Calculated properties

Crystal & Functional & Calculated minimum vertical gap between the valence and conduction bands [eV] \\
\hline
ilmenite-type BiNaO3 & optB88-vdW & 1.21 \\